At the DFT-LDA level, Hf2RuNi (Immm) (remark: doubtful: it includes the strain energy of another functional's geometry) shows an energy relative to the P4/mmm order of 19.16 meV/atom.

At the r2SCAN+rVV10+SOC level, orthorhombic PbS3SeSn3 (Immm) (remark: doubtful: it includes the strain energy of another functional's geometry) shows an energy relative to the P4/mmm order of -8.089 meV/atom.

At the PW91 level, ZrTi3N4 (Imma) (remark: doubtful: it includes the strain energy of another functional's geometry) shows an energy relative to the P4/mmm order of 0.542 meV/atom.

At the DFT-LDA level, orthorhombic CoNi3Si8 (Imma) shows an energy relative to the P4/mmm order of -2.523 meV/atom.

At the revPBE+D3(BJ) level, CaMgO2 (R-3m) (remark: doubtful: it includes the strain energy of another functional's geometry) shows an energy relative to the P4/mmm order of -72.54 meV/atom.

According to r²SCAN, tetragonal Cd3SnTe4 (I4/mmm) (remark: doubtful) has an energy relative to the P4/mmm order of -7.949 meV/atom.

According to GGA-PBE, orthorhombic ordered Sc0.5Al0.5N (Imma) (remark: doubtful: it includes the strain energy of another functional's geometry) has an energy relative to the P4/mmm order of -52.78 meV/atom.

At the GGA-PBE level, orthorhombic BrCsI2Sn (Imma) (C2/m ordered phase) (remark: doubtful: it includes the strain energy of another functional's geometry) shows an energy relative to the P4/mmm order of 2.247 meV/atom.

According to r²SCAN, cubic ordered LiBr0.5Cl0.5 (Fd-3m) has an energy relative to the P4/mmm order of -5.532 meV/atom.

According to PET-OMat-S (machine-learned potential), tetragonal ordered Ga0.25Sc0.75N (I4/mmm) has an energy relative to the P4/mmm order of 12.54 meV/atom.

According to optB88-vdW, Zr3NbN4 (I4/mmm) (remark: doubtful: it includes the strain energy of another functional's geometry) has an energy relative to the P4/mmm order of 0.122 meV/atom.

According to DFT-LDA, cubic C2HfNb (Fd-3m) (remark: doubtful: it includes the strain energy of another functional's geometry) has an energy relative to the P4/mmm order of -17.80 meV/atom.

At the GGA-PBE level, rhombohedral ordered Sc0.5Ga0.5N (R-3m) (remark: doubtful: it includes the strain energy of another functional's geometry) shows an energy relative to the P4/mmm order of -47.91 meV/atom.

According to GGA-PBEsol, TeSe (Cmcm) (remark: doubtful) has an energy relative to the P4/mmm order of -18.98 meV/atom.

At the PET-OMat-S (machine-learned potential) level, rhombohedral CrN2Ti (R-3m) shows an energy relative to the P4/mmm order of -12.92 meV/atom.

According to HSE, tetragonal ordered Sn0.75Ge0.25Se (I4/mmm) (remark: doubtful: it includes the strain energy of another functional's geometry) has an energy relative to the P4/mmm order of -2.728 meV/atom.